Calculated properties

[GLLB-SC] HfZrS6 [No. 6]: CBM effective mass = 0.75 m_e